Simulation summary

Formula	Space group	Case	Functional	E_form [eV atom⁻¹]
LiTiOF3	Pna21	-	r2SCAN meta-GGA	-3.45
orthorhombic OsVP	#62	nonmagnetic calculation	r2SCAN meta-GGA	-0.55
Rb4CuO4	Cm	-	r2SCAN meta-GGA	-1.11
monoclinic TcMnSm₂O₆	#14	-	HSE06 hybrid DFT	-2.72